Computed values

a free-standing (110) film of 8 cation layers cut from monoclinic (P21/c) HfO2, with 1 × (O replaced by 2 Cl) on each face per 38 Å² cell
functional: r2SCAN+rVV10
remark: not checked against measurements; the k-mesh can miss a band edge
electron affinity (from the bulk band edge, mean of both faces): 4.30 eV

a free-standing (111) film of 5 cation layers cut from monoclinic (P21/c) ZrO2, with 1 H2O taken up on each face per 49 Å² cell
functional: r2SCAN+rVV10
remark: not checked against measurements; sensitive to the arrangement of H; the k-mesh can miss a band edge
electron affinity (from the bulk band edge, mean of both faces): 2.91 eV

T-phase (P42/nmc) Hf₀.₅Zr₀.₅O₂ (110) film with 6 layers of metal ions and vacuum on both sides, indices based on a 3.6 × 3.6 × 5.2 Å unit cell, alternating Hf/Zr layers, 2 extra O (peroxo) per 26 Å² on each side
functional: one-shot HSE06 on r2SCAN+rVV10 orbitals and geometries
remark: not checked against measurements; it may have no barrier to the lower form; only metastable; the k-mesh can miss a band edge
electron affinity (from the bulk band edge, mean of both faces): 4.26 eV